DFT results

C30H30ClNO6S in P1 was studied in r2SCAN+rVV10, where its volume equals 10 Å^3/atom.
Within r2SCAN shifted to the HSE06 gap, EuCuTeF in P4/nmm is found to have a refractive index for 589 nm light polarised normal to the c axis of 2.85 and a real part of the refractive index for E ∥ c at 589 nm of 2.71.
Within HSE06 hybrid DFT, InCrSbF6 in P1 is found to have a calculated energy gap of 3.3 eV.
Within r2SCAN meta-GGA, AgBaZn in #194 is found to have an avg. Bader charge (Ba) of 1.20 e, an avg. Bader charge (Ag) of -0.86 e and an avg. Bader charge (Zn) of -0.35 e.